LAK ΔSCF on r²SCAN geometries predicts that an O atom (of a hydroxyl; neighbours In at 2.14 Å (which has 6 O), Zn at 2.21 Å (6 O); H at 0.981 Å; 0.98 Å from the defect) at interstitial H (charge +1; as a hydroxyl; nearest metals Zn at 2.5 Å, Zn at 2.5 Å, In at 2.6 Å, In at 2.8 Å and In at 3.1 Å) in amorphous InGaZnO4 (remark: a learned potential made the glass; includes a lasting rearrangement of the glass; without the cell's charged background, about 0.2 eV higher per unit of positive charge) has an O 1s BE shift vs. mean O BE of the defect-free film of 0.99 eV.